crystal & case & functional & remark & result \\
\hline
otherwise clean Si(001)-2×1 with one Ge atom at the nearest like top-layer site not bonded to the site & reaction SiH3* → SiH2* + H* (decomposition of an adsorbed fragment; the group's H moves to a surface Si atom that is three or more bonds from its site, and its Si atom bonds to a surface Ge atom that is two bonds from its site) at the two atoms of one dimer (Si-SiH3 and Si-H), 2.36 nm² supercell & rev-vdW-DF2//r²SCAN+rVV10 & r2SCAN+rVV10 missed its lab check on barriers; a spin crossing wasn't calculated; a structure isn't fully relaxed & activation energy 1.03 eV; reverse barrier height E$_b$,rev 1.08 eV \\
bare Ru(0001) & reaction HfCp2Cl2 → C10H9Cl2Hf* + H* (by C-H scission; HfCp2Cl2 = dichlorobis(cyclopentadienyl)hafnium), 1.01 nm² cell, gas at 10 Pa & transition-state theory on optB88-vdW//r²SCAN+rVV10 & r2SCAN+rVV10 missed its lab check on sticking probabilities; a higher saddle may lie on the way; a lower path may exist; other bonds change too; with estimated vibrations & log k (base 10, k in s⁻¹) for the surface reaction from the adsorbed state at 250 °C 12.0; log10(k$_{rev}$/s⁻¹) at 250 °C 7.9; log10 γ (γ = reaction probability per collision) at 250 °C 0.0 \\
O(2×1)/Mo(110) with threefold-hollow adsorption at θ_O = 0.5 & surface Mo atom (bonded to 2 O and 10 Mo, and to N of the adsorbate; 1.0 Å below the adsorbate-free surface's top heavy atom) beside intact adsorbed ZrCp(NMe2)3, θ = 0.89 nm⁻² & PBEsol ΔSCF on r²SCAN+rVV10 geometries & its lab check passed, but had no case like this; at best metastable, as a reacted form is lower & Mo 3d5/2 binding energy (referenced to the Fermi level, calibrated to one measured line) 228.27 eV; Mo 3d5/2 binding energy shift relative to the substrate peak 0.38 eV \\
the reaction Ir(acac)3* → Ir(acac)2* + acac* on Ir(111) precovered with 5.0 O per nm² & 1.61 nm² cell, acac: acetylacetonate & optB88-vdW//rev-vdW-DF2 & the same calculation in rev-vdW-DF2 missed its lab check on clean surfaces' barriers; DFT didn't follow the whole path & activation energy from the adsorbed reactant 1.11 eV \\
low-density amorphous InGaZnO$_4$ (5.24 g/cm³) & O atom (bonded to 1 Ga and 3 Zn; 3.20 Å from the defect) at an O vacancy holding one H (charge -1; as H on metal; the missing O was bonded to 1 In and 2 Zn; nearest metals In at 1.7 Å, Zn at 1.8 Å, Zn at 1.9 Å, Zn at 2.5 Å and Zn at 3.2 Å) & r²SCAN & not checked against measurements; a learned potential made the glass; metals trap two of the electrons, and in HSE06 such forms are almost never as stable as charge +1; without the cell's charged background, about 0.2 eV higher per unit of positive charge; with the core hole its sign may differ & O 1s XPS binding energy shift (initial-state approximation) referenced to the mean of all O sites in the defect-free film 0.07 eV; O 1s binding energy shift in the initial-state approximation, relative to the same atom without the defect -0.17 eV \\
substrate-free ZrO$_2$ film 6 cation layers thick, cut parallel to the (110) plane of the tetragonal P42/nmc crystal & hkl for a 3.6 × 3.6 × 5.2 Å cell, 1×2 in-plane cell, bare, symmetry enforced & LDA on r²SCAN+rVV10 geometries & not checked against measurements & bulk energy of the parent phase with respect to monoclinic P21/c bulk 54.7 meV per cation \\
amorphous In-Ga-Zn-O (In:Ga:Zn = 10:1:1) & O atom (neighbours In at 2.16 Å (which has 5 O), In at 2.17 Å (4 O), In at 2.20 Å (5 O), In at 2.28 Å (6 O); 2.92 Å from the defect) at an O vacancy (charge +1; the missing O was bonded to 3 In; nearest metals In at 2.0 Å, In at 2.2 Å, In at 2.3 Å, In at 3.1 Å and In at 3.6 Å) & LAK on r²SCAN geometries & a learned potential made the glass; it may ionize in a larger cell; this form is never the stable one in HSE06 & s-channel spin population in the atom's projector augmented-wave sphere 0.007 electrons; α minus β p-electron population in the atom's PAW sphere 0.048 electrons \\
anatase-phase TiO$_2$ with 4 Al substituted for Ti and 2 O atoms removed in a cell of 12 formula units & stress-free P1 structure, one SQS configuration, indexed on the ideal anatase cell with a ≤ b & PBEsol & not checked against measurements & length of lattice vector a 3.499 Å; lattice parameter b 3.824 Å; c 9.967 Å; volume per formula unit 33.12 Å³; maximum lattice angle deviation from 90° 6.5 ° \\